r²SCAN+rVV10 gives the reaction Si-H* + Hf(NEtMe)4 → Si-NEtMe* + HfH(NEtMe)3 (Hf(NEtMe)4 = tetrakis(ethylmethylamido)hafnium) on α-cristobalite SiO2(101) with 4.9 Si-H per nm² (1.63 nm² cell) (remark: an unconfirmed saddle) a Si–N separation at the saddle point for the bond that forms of 1.78 Å, a Hf–H separation at the saddle point for the bond that forms of 1.88 Å, a Si–H separation at the saddle point for the bond that breaks of 2.17 Å, a Hf–N separation at the saddle point for the bond that breaks of 2.46 Å and a lower limit of the transition-state imaginary frequency of 42 cm-1.